Simulation summary

| formula | system | method | remark | result |
|---|---|---|---|---|
| clean (110) surface of tungsten | reaction MoO2Cl2 → MoO2Cl2* (between the inhibitors) at a full inhibitor layer of pyridine (bound by pyridine → C5H4N* + ½ H2; 4.7 per nm²), less one molecule per cell,, in-plane cell area 1.48 nm² | optB88-vdW//r²SCAN+rVV10 | not checked against measurements; the inhibitors move aside, over an unknown barrier | E(adsorbed products) − E(separated reactants) -3.33 eV |
| (0001) surface of β-Si$_3$N$_4$ with 6.0 NH$_2$ nm⁻² and 6.0 NH nm⁻² | etch step (*N)2Si(OH)2 + HCOOH(g) → (*N)Si(OCHO)(OH)2 + *NH (HCOOH breaking the Si-N back bond; once the site has reacted with 1 H2O; the site also has a dative bond to *NH2), 1.50 nm² slab cell | ωB97M-V//r²SCAN+rVV10 | not checked against measurements; other bonds change too | minimum ΔE$_{rxn}$ over the sites sampled (separated reactants → product) -1.52 eV |
| bond-breaking step that turns adsorbed CH$_3$C(O)CHC(CH$_2$)O into adsorbed CH$_3$CCHC(CH$_2$)O plus oxygen adatom on Co/Si-terminated CoSi(100) | - | r²SCAN+rVV10//rev-vdW-DF2 | not checked against measurements; the slab's lower magnetic state isn't used | ΔE$_{rxn}$ (species adsorbed separately) 0.09 eV |
| dissociation of adsorbed RuH(PF$_2$)(PF$_3$)$_2$ into adsorbed Ru(PF$_2$)(PF$_3$)$_2$ and H on Ru(0001) | - | optB88-vdW//rev-vdW-DF2 | this method puts whole depositions too far uphill | ΔE$_{rxn}$ (species adsorbed separately) 0.07 eV |
| *MoF$_5$ → *MoF$_4$ + *F on Mo$_5$Si$_3$(110) (Si-terminated) | - | r²SCAN+rVV10//rev-vdW-DF2 | this method puts whole depositions too far uphill | ΔE$_{rxn}$ (species adsorbed separately) -0.06 eV |
| splitting of the adsorbed amidinate complex Ni(CH$_3$NC(CH$_3$)NCH$_2$)(Me-amd) into Ni(Me-amd) and CH$_3$NC(CH$_3$)NCH$_2$ adsorbates on NiSi(111) terminated by nickel and silicon | Me-amd: N,N'-dimethylacetamidinate | rev-vdW-DF2 | this method puts whole depositions too far uphill | ΔE$_{rxn}$ (species adsorbed separately) -0.33 eV |
| reaction Mo((CH3)3CN)2* → Mo(CH3C(CH2)(CH3)N)((CH3)3CN)* + H* on Mo/N-terminated β-Mo2N(001) | - | RPBE//rev-vdW-DF2 | this method puts whole depositions too far uphill; the program warned about an electronic state | ΔE$_{rxn}$ (species adsorbed separately) 0.20 eV |
| a-SiO$_2$ slab with 4.1 surface OH per nm² | reaction O-[C4H12NSi]* + MoOF4 → O-MoOF3* + [C4H12NSi]F at a full inhibitor layer of bis(dimethylamino)dimethylsilane (bound by SiMe2(NMe2)2 + H* → SiC4H12N* + C2H7N; 2.1 per nm²), less one molecule per cell,, in-plane cell area 1.45 nm² | rev-vdW-DF2//r²SCAN+rVV10 | not checked against measurements; one patch of a glass that a learned potential made; the reference layer relaxed to a lower form; the slab has a lower form | E(adsorbed products) − E(separated reactants) -0.78 eV; overall reaction energy, separated reactants to separated products 0.02 eV |
| 4H-SiC (11$\bar{2}$0) surface with the remaining sites H-covered | reaction PH2* → PH* + H* (decomposition of an adsorbed fragment; the group's H moves to a surface C atom that is bonded to its site) at two bonded surface atoms (Si-PH2 and bare C), in-plane supercell area 1.07 nm² | ωB97M-V//r²SCAN+rVV10 with a CCSD(T) cluster correction | not checked against measurements | reaction energy (negative = exothermic) -0.95 eV |
| reaction hfac* + O* → CF3C(O)CC(CF3)O* + OH* on Ir(111) | hfac: hexafluoroacetylacetonate | RPBE//rev-vdW-DF2 | not checked against measurements | ΔE$_{rxn}$ (species adsorbed separately) -0.24 eV |
| the reaction Al(CH3)3* → Al(CH3)2* + CH3* on Al/Ni-terminated NiAl(110) precovered with 8.5 CO per nm² | 0.94 nm² cell | optB88-vdW//rev-vdW-DF2 | this method puts whole depositions too far uphill; it may split as it lands | ΔE$_{rxn}$ (species adsorbed separately) -0.12 eV |
| the reaction Mo(cyclo[CCHCHCHCHCH])(C6H6)* → Mo(C6H6)* + cyclo[CCHCHCHCHCH]* on Si-terminated hexagonal MoSi2(10-11) | - | r²SCAN+rVV10//rev-vdW-DF2 | this method puts whole depositions too far uphill | ΔE$_{rxn}$ (species adsorbed separately) -0.74 eV |
| reaction Mo((CH3)3CN)2Cl2* + Al(CH3)3* → Mo((CH3)3CN)2Cl* + Al(CH3)3Cl* on Mo(110) | - | r²SCAN+rVV10//rev-vdW-DF2 | this method puts whole depositions too far uphill; a pose with a barely broken bond is lower | ΔE$_{rxn}$ (species adsorbed separately) 1.18 eV |
| reaction Ru(EtCp)* → Ru* + (EtCp)* on Ru/Si-terminated CsCl-type RuSi(110) | - | r²SCAN+rVV10//rev-vdW-DF2 | this method puts whole depositions too far uphill | ΔE$_{rxn}$ (species adsorbed separately) 1.60 eV |
| non-crystalline HfO$_2$ | reaction Hf-O + H2 → Hf-H + H-O of one molecule with one Hf-O bond, single reaction site picked for a low TS: breaking bond 2.35 Å, first shell of attacked Hf 6 O, first shell of leaving O 3 Hf, angles to the bond at leaving atom 101° and 139° | r²SCAN on r²SCAN+rVV10 geometries | the same calculation in r2SCAN+rVV10 missed its lab check on reaction energies; a learned potential made the glass; other bonds change too; the search is unsure in glasses with a metal | overall reaction energy from the free gas molecule and guest-free glass to the product (negative if downhill) 0.52 eV |
| bare Cu(111) | reaction AlMe3 → AlMe2* + Me* (AlMe3 = trimethylaluminium) at a full inhibitor layer of butanethiol (bound by BuSH → C4H9S* + ½ H2; 6.1 per nm²), 1.48 nm² cell | rev-vdW-DF2//r²SCAN+rVV10 | not checked against measurements; the inhibitors move aside, over an unknown barrier | E(adsorbed products) − E(separated reactants) 2.81 eV |